With N12, we obtain for the point defect Cu_Ga in CaRh3GaGe [P-6m2] (site fraction 1/6) (remark: doubtful: it includes the strain energy of another functional's geometry) a ΔE_sub of 1.97 eV.
With r²SCAN, we obtain for the point defect Pb_Al (site 2 of 3) in Ga5Al3As8 [R3m] (site fraction 1/9) a ΔE_sub of 2.31 eV.
Calculations on the point defect F_N (site 4 of 5) in Ti6Cr2C3N5 [P1] (site fraction 1/10) with HSE06 (remark: doubtful: it includes the strain energy of another functional's geometry) yield a ΔE_sub of -0.17 eV.
With HSE06, we obtain for the point defect Ti_Hf (3-fold site) in Hf4SeS [P-6m2] (site fraction 1/16) a ΔE_sub of 0.33 eV.
With SCAN+rVV10, we obtain for the point defect Ba_Ca in CaGe2O5 [P-1] (site fraction 1/4) (remark: doubtful: it includes the strain energy of another functional's geometry) a ΔE_sub of 1.14 eV.
Calculations on the point defect Ru_Pt in L12 Fe3Pt [Pm-3m] (site fraction 1/8) with AM05 (remark: doubtful: it includes the strain energy of another functional's geometry) yield a ΔE_sub of 1.59 eV.
Calculations on the point defect Ni_Ga in wurtzite GaN [P63mc] (site fraction 1/18) with r²SCAN yield a ΔE_sub of 2.95 eV.
With r2SCAN+rVV10, we obtain for V substituting for Hf (next to 4 S, 1 Se and 1 Te) in Hf5S6Se2Te2 [Cm] (1 in 10) (remark: doubtful: it includes the strain energy of another functional's geometry) a ΔE_sub of 2.30 eV.
Calculations on Na substituting for Sr in LiSr3IrO6 [R-3c] (1 in 12) with HSE06 (remark: doubtful: the cells may differ in a second way, such as a distortion that only some of them made, so their differences needn't come from the stated change) yield a ΔE_sub of 3.17 eV.
Calculations on the point defect Ga_Co in MnCoPtZn [F-43m] (site fraction 1/8) with PET-OMat-S (machine-learned potential) yield a ΔE_sub of -0.11 eV.
With PBEsol, we obtain for F substituting for O (next to 2 Te) in Rb2TeO4 [I4/mmm] (1 in 20) a ΔE_sub of -1.11 eV.
Calculations on the point defect Ni_Cu in La3Cu2Zn7 [C2/m] (site fraction 1/6) with PBEsol yield a ΔE_sub of -0.15 eV.
With r2SCAN+SOC, we obtain for the point defect Sn_As in La2Pd2PAsO2 [P4mm] (site fraction 1/4) (remark: doubtful: it includes the strain energy of another functional's geometry) a ΔE_sub of 0.33 eV.
Calculations on the point defect Sn_Sb in Ti10Al3Sb3 [P-62m] (site fraction 1/6) with r²SCAN yield a ΔE_sub of 0.59 eV.
Calculations on the point defect Te_Bi in K4ZnBi2 [C2221] (site fraction 1/8) with HSE06 (remark: doubtful: it includes the strain energy of another functional's geometry) yield a ΔE_sub of -0.67 eV.
Calculations on the point defect In_Hg in wurtz-stannite Cu2HgSiS4 (site fraction 1/4) with PBEsol yield a ΔE_sub of 0.11 eV.
With vdW-DF3-opt1, we obtain for the point defect Te_Hf in t-HfO2 (site fraction 1/16) a ΔE_sub of 8.78 eV.
Calculations on the point defect Si_As (site 1 of 2) in Ga5N2As2Sb [R3m] (site fraction 1/8) with r2SCAN+D3(BJ)-ATM yield a ΔE_sub of 1.15 eV.
With r2SCAN+D3(BJ), we obtain for the point defect Hf_Y in Y4SiSb2 [I-42d] (site fraction 1/16) (remark: doubtful: it includes the strain energy of another functional's geometry) a ΔE_sub of 1.38 eV.
Calculations on the point defect Hf_Sc in Sc2RhGa8 [Cmmm] (site fraction 1/6) with r2SCAN+SOC (remark: doubtful: it includes the strain energy of another functional's geometry) yield a ΔE_sub of 0.59 eV.
With AM05, we obtain for the point defect Cl_Se in YScSe2 [R-3m] (site fraction 1/14) (remark: doubtful: it includes the strain energy of another functional's geometry) a ΔE_sub of 1.07 eV.
With MACE-MPA-0 (machine-learned potential), we obtain for the point defect Mo_Al in L12 Pt3Al (site fraction 1/8) a ΔE_sub of 1.39 eV.
Calculations on Bi substituting for Se (4-fold site) in CaY2Se4 [Imma] (1 in 32) with optPBE-vdW (remark: doubtful: it includes the strain energy of another functional's geometry) yield a ΔE_sub of 3.36 eV.
With PET-OMAD-S (machine-learned potential), we obtain for the point defect Bi_Zr in ZrS [P4/nmm] (site fraction 1/16) a ΔE_sub of 3.70 eV.
Calculations on the point defect La_Ti (site 3 of 3) in Ba2Ti6O13 [C2/m] (site fraction 1/12) with r²SCAN yield a ΔE_sub of 0.29 eV.
With r2SCAN+rVV10, we obtain for the point defect Pb_Sn (next to 4 Si) in Sn3Ge3Si2 [Pmm2] (site fraction 1/12) a ΔE_sub of 0.62 eV.
With r²SCAN, we obtain for the point defect Se_Br (2-fold site) in KBr3 [R-3m] (site fraction 1/24) a ΔE_sub of 1.38 eV.
With r2SCAN+SOC, we obtain for the point defect Si_Al (next to 5 Al) in BaRhAl6 [P4/mmm] (site fraction 1/24) a ΔE_sub of -0.57 eV.
Calculations on Cd substituting for In (next to 4 As) in In4AlN2As3 [Cm] (1 in 12) with r2SCAN+SOC (remark: doubtful: it includes the strain energy of another functional's geometry) yield a ΔE_sub of 0.58 eV.
With MACE-MPA-0+D3(BJ) (machine-learned potential), we obtain for the point defect Br_S (site 2 of 3) in In2S3 [Pbam] (site fraction 1/24) a ΔE_sub of -0.15 eV.
Calculations on the point defect As_Sn (site 2 of 4) in Au5GaSn4 [P1] (site fraction 1/12) with r2SCAN+SOC (remark: doubtful: it includes the strain energy of another functional's geometry) yield a ΔE_sub of 0.57 eV.
Calculations on the point defect Hf_Y (14-fold site) in Y5Ir3 [P63/mcm] (site fraction 1/20) with r²SCAN yield a ΔE_sub of -0.01 eV.